Calculated properties

At the rev-vdW-DF2//r2SCAN+rVV10 level, EtSH adsorbed on GaN(0001), with three Cl for every four top Ga atoms (coverage 0.95 per nm², intact) (remark: not checked against measurements; the slab has an unscreened polarization field) shows an adsorption energy E_ads (negative = exothermic) of -0.26 eV. According to optB88-vdW//rev-vdW-DF2, MoOCl4 adsorbed on a silicon-terminated Mo3Si(110) slab precovered with 7.4 chlorine atoms per nm² (1.35 nm² cell) (remark: the same calculation in rev-vdW-DF2 missed its lab check on clean surfaces; the layer rearranges into a higher form than its reference, and a lower one may exist) has an E_ads (negative if bound) of -1.29 eV. According to optB88-vdW//rev-vdW-DF2, CH2C(OH)CHCO adsorbed on Rh(100) (remark: the same calculation in rev-vdW-DF2 missed its lab check) has an E_ads (negative if bound) of -3.36 eV and a reaction energy to form it from the gases CH4, H2O and H2 of 3.54 eV. At the r2SCAN+rVV10 level, SiHMe3 adsorbed on hydroxylated bixbyite In2O3(111), with 3.4 bridging OH per nm² (coverage 0.56 per nm², intact) (remark: not checked against measurements; at best metastable, as a reacted form is lower in r2SCAN+rVV10) shows an adsorption energy E_ads (negative = exothermic) of -0.70 eV. At the optB88-vdW//rev-vdW-DF2 level, cyclo[C(CH3)CH2CH2CH2CH](ads) on Ir(100) (remark: the same calculation in rev-vdW-DF2 missed its lab check) shows an E_ads (negative if bound) of -1.75 eV and a formation energy referenced to gas-phase CH4 and H2 of 3.50 eV. At the RPBE//rev-vdW-DF2 level, Co(CO)3(NO)(ads) on CoSi2(111) (Si-term., 2.7 N(CH3)2/nm² preadsorbed) (1.12 nm² cell) (remark: the same calculation in rev-vdW-DF2 missed its lab check on clean surfaces) shows an E_ads (negative if bound) of 0.49 eV and a shift in adsorption energy vs. the clean surface (positive if weaker) of 0.28 eV. According to rev-vdW-DF2, H2 adsorbed on Ru(0001) precovered with 2.9 PF3 per nm² (1.02 nm² cell) (remark: this method missed its lab check on clean surfaces) has an E_ads (negative if bound) of -0.54 eV. At the rev-vdW-DF2 level, Cu(P(CH3)3)(acac) adsorbed on Al-terminated θ-CuAl2(001) precovered with 5.5 C2H5 per nm² (1.83 nm² cell, acac: acetylacetonate) (remark: this method missed its lab check on clean surfaces; the surface itself rearranges; an adsorbed state may be short-lived; it may split as it lands) shows an E_ads (negative if bound) of -0.80 eV. According to r2SCAN+rVV10, H2O2 adsorbed on amorphous Al2O3 with 7.2 F per nm² (coverage 0.90 per nm², intact) (remark: not checked against measurements; one small patch, and a learned potential made the glass; the surface is metastable, as it has a lower form; a bond of the surface opens) has an adsorption energy E_ads (negative = exothermic) of -1.35 eV. At the RPBE//rev-vdW-DF2 level, AlH(CH3)2(ads) on Al3Ti(110) (Al-term., 3.6 CH3CH(CH3)O/nm² preadsorbed) (1.4 nm² cell) (remark: the same calculation in rev-vdW-DF2 missed its lab check on clean surfaces; the layer rearranges into a higher form than its reference, and a lower one may exist; an adsorbed state may be short-lived) shows an E_ads (negative if bound) of 0.35 eV. At the optB88-vdW//rev-vdW-DF2 level, CH3 adsorbed on Al-terminated γ-TiAl(110) precovered with 8.8 Cl per nm² (1.37 nm² cell) (remark: the same calculation in rev-vdW-DF2 missed its lab check on clean surfaces; the surface itself rearranges; the layer has a lower arrangement that the search missed; the search may have missed a lower arrangement of the layer; may include a further rebuilding of the surface; the layer is metastable) shows an E_ads (negative if bound) of -2.48 eV. According to RPBE//rev-vdW-DF2, adsorbed WCl6 on tetragonal WSi2(112) (Si termination, 4.8 I/nm² preadsorbed) (1.24 nm² cell) (remark: the same calculation in rev-vdW-DF2 missed its lab check on clean surfaces; the layer rearranges into a higher form than its reference, and a lower one may exist) has an E_ads (negative if bound) of 0.86 eV. At the optB88-vdW//rev-vdW-DF2 level, SiH3N(CH3)2 adsorbed on Co/Si-terminated CoSi(100) precovered with 3.2 Me-amd per nm² (1.56 nm² cell, Me-amd: N,N'-dimethylacetamidinate) (remark: the same calculation in rev-vdW-DF2 missed its lab check on clean surfaces; it may split as it lands; the layer has a lower arrangement that the search missed) shows an E_ads (negative if bound) of -0.52 eV. According to r2SCAN+rVV10//rev-vdW-DF2, H2 adsorbed on Mo(321) precovered with 7.2 Cl per nm² (1.11 nm² cell) (remark: the same calculation in rev-vdW-DF2 missed its lab check on clean surfaces) has an E_ads (negative if bound) of -0.34 eV. At the r2SCAN+rVV10//rev-vdW-DF2 level, MoBr4 on the Si-terminated (112) surface of tetragonal MoSi2 bearing 4.0 N(CH3)2 species per nm² (1.24 nm² cell) (remark: the same calculation in rev-vdW-DF2 missed its lab check on clean surfaces; an adsorbed state may be short-lived) shows an E_ads (negative if bound) of -0.64 eV. According to optB88-vdW//rev-vdW-DF2, Al(CH3)3 adsorbed on an aluminum-terminated Al3Ta(110) slab precovered with 5.7 iodine atoms per nm² (1.4 nm² cell) (remark: the same calculation in rev-vdW-DF2 missed its lab check on clean surfaces; the layer rearranges into a higher form than its reference, and a lower one may exist; it may split as it lands) has an E_ads (negative if bound) of -0.78 eV. According to HSE06-D3//r2SCAN+rVV10, SiMe3(NHSiMe3) adsorbed on Si0.5Ge0.5(100), with OH on each dimer's Si and H on its Ge, on alternate sides of the row (coverage 0.82 per nm², intact) (remark: not checked against measurements; one random arrangement of the alloy) has an adsorption energy E_ads (negative = exothermic) of -0.93 eV. At the r2SCAN+rVV10 level, HCOOH adsorbed on the clean Pd(111) surface (coverage 0.95 per nm², intact) (remark: this method missed its lab check) shows an adsorption energy E_ads (negative = exothermic) of -0.81 eV. At the rev-vdW-DF2 level, OH on an initially clean (100) surface of ZrN (coverage 0.73 per nm², intact) (remark: the same calculation in r2SCAN+rVV10 missed its lab check; the program warned about an electronic state) shows an adsorption energy E_ads (negative = exothermic) of -4.59 eV. According to r2SCAN+rVV10//rev-vdW-DF2, Nb(CH3)3Cl2 adsorbed on a silicon-terminated NbSi2(10-12) slab precovered with 5.2 iodine atoms per nm² (1.53 nm² cell) (remark: the same calculation in rev-vdW-DF2 missed its lab check on clean surfaces) has an E_ads (negative if bound) of -0.69 eV. At the HSE06-D3//r2SCAN+rVV10 level, hexafluorobutadiene adsorbed on bare wurtzite ZnO(10-10) (coverage 0.75 per nm², intact) (remark: not checked against measurements; a bond of the surface opens) shows an adsorption energy E_ads (negative = exothermic) of -2.00 eV. According to RPBE//rev-vdW-DF2, H2 adsorbed on Si-terminated IrSi(011) (axes b < a < c) precovered with 7.6 Si per nm² (1.57 nm² cell) (remark: the same calculation in rev-vdW-DF2 missed its lab check on clean surfaces) has an E_ads (negative if bound) of 0.04 eV and a shift in adsorption energy vs. the clean surface (positive if weaker) of 0.02 eV. At the rev-vdW-DF2//r2SCAN+rVV10 level, MeOH adsorbed on bare tetragonal SrTiO3(001), TiO2-ended (coverage 0.83 per nm², intact) (remark: the real surface's reconstruction is left out) shows an adsorption energy E_ads (negative = exothermic) of -0.98 eV. According to optB88-vdW//rev-vdW-DF2, Si2H6 adsorbed on Si-terminated PtSi(011) (axes b < a < c) precovered with 15.8 Si per nm² (1.58 nm² cell) (remark: the same calculation in rev-vdW-DF2 missed its lab check on clean surfaces; the search may have missed a lower arrangement of the layer) has an E_ads (negative if bound) of -0.50 eV and a shift in adsorption energy vs. the clean surface (positive if weaker) of -0.06 eV.